Simulation summary

Task: estimate the binary-encounter-Bethe (BEB) theory on G0W0 levels//ωB97X-D3(BJ) result for gaseous TiCl3(O2CH) (name: trichloro(formato)titanium) (remark: not checked against measurements).
Answer: total electron impact ionisation cross-section at 100 eV 17.7 Å², total electron impact ionisation cross-section at 200 eV 14.3 Å², total electron impact ionisation cross-section at 500 eV 8.54 Å² and total electron impact ionisation cross-section at 1000 eV 5.21 Å²

Task: estimate the binary-encounter-Bethe (BEB) theory on G0W0 levels//ωB97X-D3(BJ) result for gaseous TiCl3(NHMe) (name: trichloro(methylamido)titanium) (remark: not checked against measurements).
Answer: total electron impact ionisation cross-section at 100 eV 18.5 Å², total electron impact ionisation cross-section at 200 eV 14.6 Å², total electron impact ionisation cross-section at 500 eV 8.48 Å² and total electron impact ionisation cross-section at 1000 eV 5.12 Å²

Q: What does binary-encounter-Bethe (BEB) theory on G0W0 levels//ωB97X-D3(BJ) give for gaseous GeH3(iBu) (name: isobutylgermane) (remark: not checked against measurements)?
A: The total electron impact ionisation cross-section at 100 eV is 15.8 Å², the total electron impact ionisation cross-section at 200 eV is 12.1 Å², the total electron impact ionisation cross-section at 500 eV is 6.95 Å² and the total electron impact ionisation cross-section at 1000 eV is 4.16 Å².

Task: estimate the binary-encounter-Bethe (BEB) theory on G0W0 levels//ωB97X-D3(BJ) result for gaseous InCl2(OMe) (name: dichloro(methoxo)indium) (remark: not checked against measurements).
Answer: total electron impact ionisation cross-section at 100 eV 15.0 Å², total electron impact ionisation cross-section at 200 eV 12.2 Å², total electron impact ionisation cross-section at 500 eV 7.34 Å² and total electron impact ionisation cross-section at 1000 eV 4.51 Å²

Q: What does binary-encounter-Bethe (BEB) theory on G0W0 levels//ωB97X-D3(BJ) give for gaseous PH2(NCO) (name: (isocyanato)phosphine) (remark: not checked against measurements)?
A: The total electron impact ionisation cross-section at 100 eV is 8.58 Å², the total electron impact ionisation cross-section at 200 eV is 6.94 Å², the total electron impact ionisation cross-section at 500 eV is 4.14 Å² and the total electron impact ionisation cross-section at 1000 eV is 2.52 Å².

Task: estimate the binary-encounter-Bethe (BEB) theory on G0W0 levels//ωB97X-D3(BJ) result for gaseous GaOCl (name: chlorooxogallium) (remark: not checked against measurements).
Answer: total electron impact ionisation cross-section at 100 eV 7.77 Å², total electron impact ionisation cross-section at 200 eV 6.50 Å², total electron impact ionisation cross-section at 500 eV 4.11 Å² and total electron impact ionisation cross-section at 1000 eV 2.61 Å²

Task: estimate the binary-encounter-Bethe (BEB) theory on G0W0 levels//ωB97X-D3(BJ) result for gaseous IF3 (name: iodine trifluoride) (remark: not checked against measurements).
Answer: total electron impact ionisation cross-section at 100 eV 7.73 Å², total electron impact ionisation cross-section at 200 eV 6.82 Å², total electron impact ionisation cross-section at 500 eV 4.37 Å² and total electron impact ionisation cross-section at 1000 eV 2.74 Å²

Q: What does binary-encounter-Bethe (BEB) theory on G0W0 levels//ωB97X-D3(BJ) give for gaseous SiF4(py) (name: tetrafluoro(pyridine)silicon) (remark: not checked against measurements)?
A: The total electron impact ionisation cross-section at 100 eV is 18.8 Å², the total electron impact ionisation cross-section at 200 eV is 16.2 Å², the total electron impact ionisation cross-section at 500 eV is 10.1 Å² and the total electron impact ionisation cross-section at 1000 eV is 6.29 Å².

Q: What does binary-encounter-Bethe (BEB) theory on G0W0 levels//ωB97X-D3(BJ) give for gaseous SnF3I (name: trifluoroiodotin) (remark: not checked against measurements)?
A: The total electron impact ionisation cross-section at 100 eV is 10.7 Å², the total electron impact ionisation cross-section at 200 eV is 8.94 Å², the total electron impact ionisation cross-section at 500 eV is 5.50 Å² and the total electron impact ionisation cross-section at 1000 eV is 3.41 Å².

Q: What does binary-encounter-Bethe (BEB) theory on G0W0 levels//ωB97X-D3(BJ) give for gaseous CH2Br2 (name: dibromomethane) (remark: not checked against measurements)?
A: The total electron impact ionisation cross-section at 100 eV is 10.6 Å², the total electron impact ionisation cross-section at 200 eV is 7.95 Å², the total electron impact ionisation cross-section at 500 eV is 4.47 Å² and the total electron impact ionisation cross-section at 1000 eV is 2.66 Å².

Q: What does binary-encounter-Bethe (BEB) theory on Hartree-Fock orbitals with an ωB97M-V threshold give for gaseous YCl2(OtBu) (name: (tert-butoxo)dichloroyttrium) (remark: not checked against measurements)?
A: The total electron impact ionisation cross-section at 100 eV is 21.2 Å², the total electron impact ionisation cross-section at 200 eV is 16.9 Å², the total electron impact ionisation cross-section at 500 eV is 9.91 Å² and the total electron impact ionisation cross-section at 1000 eV is 6.01 Å².

Task: estimate the binary-encounter-Bethe (BEB) theory on G0W0 levels//ωB97X-D3(BJ) result for gaseous NHBr (name: bromohydridonitrogen) (remark: not checked against measurements).
Answer: total electron impact ionisation cross-section at 100 eV 6.09 Å², total electron impact ionisation cross-section at 200 eV 4.75 Å², total electron impact ionisation cross-section at 500 eV 2.74 Å² and total electron impact ionisation cross-section at 1000 eV 1.65 Å²

Q: What does binary-encounter-Bethe (BEB) theory on G0W0 levels//ωB97X-D3(BJ) give for gaseous LaCl3(C2H4) (name: trichloro(ethylene)lanthanum) (remark: not checked against measurements)?
A: The total electron impact ionisation cross-section at 100 eV is 20.2 Å², the total electron impact ionisation cross-section at 200 eV is 15.5 Å², the total electron impact ionisation cross-section at 500 eV is 8.85 Å² and the total electron impact ionisation cross-section at 1000 eV is 5.30 Å².

Q: What does binary-encounter-Bethe (BEB) theory on G0W0 levels//ωB97X-D3(BJ) give for gaseous TiCpF3 (name: (cyclopentadienyl)trifluorotitanium) (remark: not checked against measurements)?
A: The total electron impact ionisation cross-section at 100 eV is 17.4 Å², the total electron impact ionisation cross-section at 200 eV is 14.8 Å², the total electron impact ionisation cross-section at 500 eV is 9.24 Å² and the total electron impact ionisation cross-section at 1000 eV is 5.75 Å².

Q: What does binary-encounter-Bethe (BEB) theory on G0W0 levels//ωB97X-D3(BJ) give for gaseous CClBr3 (name: tribromochloromethane) (remark: not checked against measurements)?
A: The total electron impact ionisation cross-section at 100 eV is 16.7 Å², the total electron impact ionisation cross-section at 200 eV is 12.6 Å², the total electron impact ionisation cross-section at 500 eV is 7.08 Å² and the total electron impact ionisation cross-section at 1000 eV is 4.22 Å².

Q: What does binary-encounter-Bethe (BEB) theory on Hartree-Fock orbitals with an ωB97M-V threshold give for gaseous TiCl3(dmae) (name: trichloro(2-dimethylaminoethoxo)titanium) (remark: not checked against measurements)?
A: The total electron impact ionisation cross-section at 100 eV is 24.4 Å², the total electron impact ionisation cross-section at 200 eV is 19.7 Å², the total electron impact ionisation cross-section at 500 eV is 11.7 Å² and the total electron impact ionisation cross-section at 1000 eV is 7.09 Å².

Q: What does binary-encounter-Bethe (BEB) theory on G0W0 levels//ωB97X-D3(BJ) give for gaseous AlF3(PMe3) (name: trifluoro(trimethylphosphine)aluminium) (remark: not checked against measurements)?
A: The total electron impact ionisation cross-section at 100 eV is 17.5 Å², the total electron impact ionisation cross-section at 200 eV is 14.6 Å², the total electron impact ionisation cross-section at 500 eV is 8.90 Å² and the total electron impact ionisation cross-section at 1000 eV is 5.49 Å².